DFT results

Sn2OFBr (space group Cmme), (110) face, film thickness 7.7 Å | DFT (PBEsol) | calculated direct band gap 1.749 eV
scandium gold germanide Sc4Au3Ge (space group R-3m) | PET-MAD-S 1.6 (machine-learned potential) | minimum optical phonon frequency ω_min at the Γ point (imaginary modes negative) 39.08 cm^-1
calcium nickel nitride (CaNiN) (space group P42/mmc) | TM | density of states within about 0.4 eV of the Fermi energy 0.483 states/eV per atom
AgPd4Sn intermetallic (space group R3) | AM05 (remark: doubtful: it includes the strain energy of another functional's geometry) | ΔEf -0.3 eV per atom
Sr4Mg3 intermetallic (space group I4/mmm), (101) face, film thickness 8.1 Å | r2SCAN+D3(BJ)-ATM+SOC | WF 2.6 eV
Rh2ZnSn4 intermetallic (space group R-3m), silver substitutional on zinc, substitution level 1/4 | r2SCAN meta-GGA | density of states within about 0.4 eV of the Fermi energy 0.394 states/eV per atom
Mg3Pd2Ag3 (space group P-62m) | HISS | density of states within about 0.4 eV of the Fermi energy 0.266 states/eV per atom
LaCoN3 (space group C2/m), (010) surface, 4.0 Å film | r2SCAN+rVV10 | E_vac − E_CBM 2.5 eV
TiV2 intermetallic (space group Fd-3m), tantalum substitutional on titanium, substitution level 1/8 | SCAN | density of states within about 0.4 eV of the Fermi energy 2.072 states/eV per atom
Mo3S3Se2Te (space group P1), neutral Mo vacancy (next to 2 S, 2 Se and 2 Te), 36-atom cell | HSE06+D3(BJ) (remark: doubtful) | calculated widest band gap in the vicinity of the Fermi level 0.365 eV
Zr2PdPtIn4 intermetallic (space group P4/mmm) | r2SCAN meta-GGA | lattice parameter a 3.249 Å | unit-cell edge length c 7.477 Å | theoretical density 9.921 g cm⁻³ | average nearest-neighbor distance ⟨dNN⟩ 2.896 Å | avg. distance from Pd to its 8 NNs 2.825 Å | avg. distance from Pt to its 8 NNs 2.825 Å
In5Ga3PAs7 (space group Pmm2), aluminum substitutional on gallium (next to 3 As and 1 P), substitution level 1/6 | r2SCAN50 | calculated widest band gap in the vicinity of the Fermi level 2.852 eV | calculated energy gap between occupied and unoccupied states 2.852 eV